a single Na adatom on Si(100)-(2×1), with one OH and one H on each dimer, and every OH on the same side of the row was studied in transition-state theory on PBEsol with r2SCAN+rVV10's prefactor (remark: the same calculation in r2SCAN+rVV10 missed its lab check on barriers; a lower route may have been missed), where its hopping rate per path in the second easiest direction at 25 °C equals 0.049 s⁻¹, its hopping rate per path in the second easiest direction at 100 °C equals 28 s⁻¹, its hopping rate per path in the second easiest direction at 250 °C equals 40000 s⁻¹ and its hopping rate per path in the second easiest direction at 400 °C equals 2.2e+06 s⁻¹.
an isolated Al adatom on Cu(110) under 1.5% biaxial tensile strain was studied in transition-state theory on r2SCAN+rVV10 (remark: not checked against measurements), where its hopping rate per path in the second easiest direction at 25 °C equals 4.4e-07 s⁻¹, its hopping rate per path in the second easiest direction at 100 °C equals 0.0031 s⁻¹, its hopping rate per path in the second easiest direction at 250 °C equals 73 s⁻¹ and its hopping rate per path in the second easiest direction at 400 °C equals 20000 s⁻¹.
a single Rh adatom on clean GaAs(110) was studied in transition-state theory on HSE06//r2SCAN+rVV10 with r2SCAN+rVV10's prefactor (remark: the same calculation in r2SCAN+rVV10 missed its lab check on barriers; it lies within the top layers, so is no ordinary adatom; the saddle lies beneath the surface), where its hopping rate per path in the second easiest direction at 25 °C equals 1.1e-10 s⁻¹, its hopping rate per path in the second easiest direction at 100 °C equals 3.2e-06 s⁻¹, its hopping rate per path in the second easiest direction at 250 °C equals 0.38 s⁻¹ and its hopping rate per path in the second easiest direction at 400 °C equals 250 s⁻¹.
a single Hf adatom on Rh(110) was studied in transition-state theory on r2SCAN+rVV10 with PBEsol's prefactor (remark: this method missed its lab check on barriers; the adatom is metastable, as it's lower once it enters or rearranges the surface; the slab's magnetism may be an artefact), where its hopping rate per path in the second easiest direction at 25 °C equals 5.3e-19 s⁻¹, its hopping rate per path in the second easiest direction at 100 °C equals 6.7e-13 s⁻¹, its hopping rate per path in the second easiest direction at 250 °C equals 6e-06 s⁻¹ and its hopping rate per path in the second easiest direction at 400 °C equals 0.043 s⁻¹.